First-principles data

We ran r2SCAN on the (101) surface of Ba3Sr4 (space group I4/mmm) (14.2 Å film) and found that its nearest-neighbor distance averaged over all atoms is 4.227 Å, its film thickness (nucleus to nucleus) is 13.84 Å and its shortest interatomic distance d_min is 4.110 Å.